w-AlN(0001) capacitor with RuO₂-terminated SrRuO₃(001) electrodes under short-circuit boundary conditions, 8 cation planes thick, cubic perovskite SrRuO3 strained to fit the film, single domain, planes counted from the interface that the polarization points away from | r2SCAN+rVV10 (remark: not checked against measurements; an electrode reconstructed; an interface reacted) | mean cation Bader charge in cation plane 1: 2.42 e | mean cation Bader charge in cation plane 2: 2.40 e | mean cation Bader charge in cation plane 3: 2.40 e | mean cation Bader charge in cation plane 4: 2.40 e | mean cation Bader charge in cation plane 5: 2.40 e | mean cation Bader charge in cation plane 6: 2.40 e